With r2SCAN+rVV10 on rescaled rev-vdW-DF2 geometries, we obtain for the IrSi(011) slab with one Ru atom substituted at the Ir site 3.5 Å below its Si-terminated surface (lattice parameters b < a < c) (remark: the same calculation in rev-vdW-DF2 missed its lab check on pure metals) a Ru-for-Ir substitution energy vs. solid ruthenium and iridium of 0.38 eV.